MACE-MPA-0 (machine-learned potential) predicts that orthorhombic Ba3Ti2NbO9 (Cmmm) has a lowest optical phonon frequency at Γ (imaginary shown as negative) of -192.5 cm⁻¹.
MACE-MPA-0 (machine-learned potential) gives orthorhombic Ba2ZnAsBi (Ima2) a lowest optical phonon frequency at Γ (imaginary shown as negative) of 38.44 cm⁻¹.
LDA gives chalcopyrite CdGeAs2 (+1.5% equibiaxial strain in (001), other strain components zero) a lowest optical phonon frequency at Γ (imaginary shown as negative) of 47.50 cm⁻¹.
SevenNet-0+D3(BJ) (machine-learned potential) gives tetragonal ordered Cd0.2Hg0.8S (I-4m2) a lowest optical phonon frequency at Γ (imaginary shown as negative) of 15.17 cm⁻¹.
MACE-MPA-0 (machine-learned potential) gives trigonal ordered Ge0.75Si0.25 (P3m1) (+2.4% isotropic strain within the (0001) plane) a lowest optical phonon frequency at Γ (imaginary shown as negative) of 62.16 cm⁻¹.
r2SCAN gives α-NiS a lowest optical phonon frequency at Γ (imaginary shown as negative) of 99.67 cm⁻¹.
SevenNet-l3i5 (machine-learned potential) gives tetragonal YSc2InN4 (I-4m2) a lowest optical phonon frequency at Γ (imaginary shown as negative) of 145.4 cm⁻¹.
EAM (force field) predicts that 2H-Ag (-2% isotropic strain within the (0001) plane) has a lowest optical phonon frequency at Γ (imaginary shown as negative) of 65.76 cm⁻¹.
PBEsol gives cubic perovskite LaAlO3 a lowest optical phonon frequency at Γ (imaginary shown as negative) of 150.9 cm⁻¹.
r2SCAN gives cubic SrTiO3 (Pm-3m) (ε_[001] = -1%, uniaxial) a lowest optical phonon frequency at Γ (imaginary shown as negative) of -57.17 cm⁻¹.
MACE-MPA-0 (machine-learned potential) predicts that hexagonal CuGaS2 (P6_3/mmc) has a lowest optical phonon frequency at Γ (imaginary shown as negative) of 21.43 cm⁻¹.
PBE gives NbMo (Cmmm) (at 4 GPa) a lowest optical phonon frequency at Γ (imaginary shown as negative) of 193.5 cm⁻¹.
PBEsol predicts that GaAlP2 (P-4m2) (-2.4% biaxial strain in the (100) plane, other dimensions held) has a lowest optical phonon frequency at Γ (imaginary shown as negative) of 105.3 cm⁻¹.
PBEsol+D3 gives Al4Se3S (P3m1) a lowest optical phonon frequency at Γ (imaginary shown as negative) of 25.49 cm⁻¹.
CHGNet 0.3.0 (machine-learned potential) gives AlB2-type YB2 (P6/mmm) a lowest optical phonon frequency at Γ (imaginary shown as negative) of 228.9 cm⁻¹.
PBEsol gives a 2D sheet of ordered W0.5Mo0.5Se2 (+1.5% in-plane uniaxial strain perpendicular to the shortest lattice vector, other dimensions fixed) a lowest optical phonon frequency at Γ (imaginary shown as negative) of 99.80 cm⁻¹.
r2SCAN gives tetragonal ordered Hf0.75Zr0.25O2 (P-42m) a lowest optical phonon frequency at Γ (imaginary shown as negative) of 65.34 cm⁻¹, an average high-frequency dielectric constant of 4.816, a long-wavelength index of refraction (isotropic average) of 2.195 and a Δn (ne − no) of -0.114.
MACE-MPA-0 (machine-learned potential) predicts that rhombohedral ordered AgTa0.5Nb0.5O3 (R-3) has a lowest optical phonon frequency at Γ (imaginary shown as negative) of -124.5 cm⁻¹.
spline MEAM (force field) gives hexagonal diamond Si (P63/mmc) (+3.6% biaxial strain in the (0001) plane) a lowest optical phonon frequency at Γ (imaginary shown as negative) of 167.6 cm⁻¹.
vdW-DF-cx gives LiSnBi (F-43m) a lowest optical phonon frequency at Γ (imaginary shown as negative) of 96.66 cm⁻¹.
LDA gives 4H-Ge ([1-100]–[0001] shear strain: +3.38%) a lowest optical phonon frequency at Γ (imaginary shown as negative) of 49.86 cm⁻¹.
MACE-MPA-0 (machine-learned potential) predicts that tetragonal In2ScAlO6 (P4/mmm) has a lowest optical phonon frequency at Γ (imaginary shown as negative) of -336.8 cm⁻¹.
PBE gives ZrTiO4 (I-4m2) (remark: doubtful) a lowest optical phonon frequency at Γ (imaginary shown as negative) of -168.6 cm⁻¹.
SevenNet-0 (machine-learned potential) gives hexagonal Pb3BPO3 (P6_3/mmc) a lowest optical phonon frequency at Γ (imaginary shown as negative) of -35.02 cm⁻¹.
PBEsol gives hexagonal Ti (P6/mmm) (at 4 GPa) a lowest optical phonon frequency at Γ (imaginary shown as negative) of 139.5 cm⁻¹.
LDA gives trigonal Ge2SbGaSe5 (P3m1) a lowest optical phonon frequency at Γ (imaginary shown as negative) of -27.45 cm⁻¹.
PET-OMat-S (machine-learned potential) predicts that Ru2Ir3Si10 (I4/mmm) has a lowest optical phonon frequency at Γ (imaginary shown as negative) of 36.83 cm⁻¹.
PBE predicts that a 2D sheet of ordered W0.5Mo0.5Te2 has a lowest optical phonon frequency at Γ (imaginary shown as negative) of 71.83 cm⁻¹.
MACE-MPA-0 (machine-learned potential) predicts that LaBiAl2O6 (R32) has a lowest optical phonon frequency at Γ (imaginary shown as negative) of -104.5 cm⁻¹.
MACE-MPA-0 (machine-learned potential) gives rhombohedral SnBeSe2 (R-3m) a lowest optical phonon frequency at Γ (imaginary shown as negative) of -99.61 cm⁻¹.
EAM (force field) predicts that orthorhombic TiW (Cmmm) (-2% isotropic strain within the (001) plane) has a lowest optical phonon frequency at Γ (imaginary shown as negative) of 101.8 cm⁻¹.
LDA predicts that h-BN (+1.5% isotropic strain within the (0001) plane) has a lowest optical phonon frequency at Γ (imaginary shown as negative) of 45.81 cm⁻¹.